Computed values

Compound & System & Theory & Remark & Result \\
\hline
silanol-terminated SiO$_2$(101) in the α-cristobalite structure, α$_{OH}$ = 4.9 OH/nm² (single silanols only) & reaction O-InEt2* + O3 → O-InEt(OOOEt)* (oxidant's insertion; following O-H* + InEt3 → O-InEt2* + C2H6; the grafted In is bonded to one O and one OH of the surface), surface supercell of 1.63 nm² & ωB97M-V//r2SCAN+rVV10 & not checked against measurements; an electron probably moves on adsorption; its electronic state is in doubt; one determinant describes ozone poorly; the surface has already gained unpaired spins & activation energy from the adsorbed state 0.27 eV \\
HfO$_2$($\bar{1}$11) (monoclinic, hydroxylated, 2.3 terminal OH nm⁻² + 2.3 bridging OH nm⁻²) & W atom (in C12H30N4W; bonded to 4 N, and to 2 O of the surface) of reacted W(NtBu)2(NMe2)2 (turned into C12H31N4OW (with OH from the slab, on Hf and O)), surface coverage 0.57 nm⁻² & r2SCAN ΔSCF on r2SCAN+rVV10 geometries & its lab check passed, but had no case like this; its calibration, in a metal, may not carry over; other products may be lower; less sure for a transition metal in a compound & BE(W 4f7/2) relative to E$_{vac}$ of the surface prior to adsorption (single-line experimental calibration) 38.53 eV \\
amorphous InGaO_x (In/Ga = 2/1) & O atom (bonded to 2 In and 2 Ga; to 1 In and 2 Ga without the defect; 3.25 Å from the defect) at an O vacancy holding one H (charge -1; as H on metal; the missing O was bonded to 2 In and 1 Ga; nearest metals Ga at 1.6 Å, In at 1.9 Å, In at 2.4 Å, In at 3.1 Å and Ga at 3.1 Å) & LAK on r2SCAN geometries & such values missed their lab check; a learned potential made the glass; metals trap two of the electrons, and in HSE06 such forms are almost never as stable as charge +1 & ¹⁷O NMR quadrupolar coupling parameter C_Q 2.04 MHz \\
hydrogen interstitial (H_i) in amorphous Ga-Zn oxide with Ga:Zn = 1:1 & average over samples & HSE06 + transition-state theory with r2SCAN prefactors & a learned potential made the glass; the activation energy is too high, to judge by measurements & base-10 logarithm of the defect diffusivity in cm²/s at 100 °C, Fermi energy at the conduction band edge, with trapping at charge -1 -16.9 \\